Simulation summary

| Compound | Symmetry | Functional | Formation energy [eV/atom] |
|---|---|---|---|
| Ag3 Al1 Ga2 O6 | C2/m | r2SCAN | -1.7 |